Computed values

Within r2SCAN+rVV10, BaThO₃ (barium thorium oxide) [Imma] is found to have a density of 7.64 g/cm^3 and a cohesive energy per atom of 7.11 eV per atom. Measurements on BaThO3 (perovskite type) find a density of 7.68 g/cm³ (X-ray cell volume).

Within r2SCAN+rVV10, NaBO2 [Cmc21] is found to have a magnetization M of 0.0 μ_B/atom.

Within r2SCAN+rVV10, CsPbBiSe₃ [P3m1] (no spin) is found to have a formation enthalpy of -0.8 eV per atom.

Within r2SCAN meta-GGA, Li₂PbSiO₄ [I-42m] is found to have a density of 5.66 g/cm^3, an energy relative to competing phases of 40 meV atom⁻¹ and a cohesive energy per atom of 5.07 eV per atom.

YBeAlSi₂ [P3m1] was studied in r2SCAN meta-GGA, where its density equals 3.20 g/cm^3, its energy relative to competing phases equals 123 meV atom⁻¹, its cohesive energy per atom equals 4.50 eV per atom and its Fermi-level density of states equals 0.16 per eV per atom.

D019 Ti₃In was studied in GGA-PBEsol, where its ωln equals 18.3 meV and its λ⟨ω²⟩ equals 145 meV².

Within r2SCAN meta-GGA, tetragonal chalcocite (dicopper sulfide) is found to have a formation enthalpy of -0.2 eV per atom. When Cu2S (phase not stated) is measured, the formation enthalpy is -80 kJ/mol (298 K).

InTaF₆ [R-3] was studied in HSE06 hybrid DFT, where its calculated E_gap equals 4.6 eV.